Within LAK on r²SCAN geometries, a Ga atom (bonded to 6 O; 3.02 Å from the defect) at interstitial H (charge -1; as H on metal; nearest metals Ga at 1.6 Å, Ga at 2.6 Å, In at 2.7 Å, Zn at 2.9 Å and Ga at 3.0 Å) in amorphous form of InGaZnO₄ (remark: such values missed their lab check; a learned potential made the glass; usually not the lowest form at this charge; the sign means little, as η is near 1) is found to have a quadrupole interaction constant C_Q of the ⁷¹Ga nucleus of 8.8 MHz.
A Ga atom (bonded to 4 O at 1.82 to 1.83 Å) in amorphous form of Ga₂O₃ (melt-quench model no. 3, without defects) was studied in LAK on r²SCAN geometries (remark: such values missed their lab check; a learned potential made the glass), where its quadrupole interaction constant C_Q of the ⁷¹Ga nucleus equals -7.5 MHz.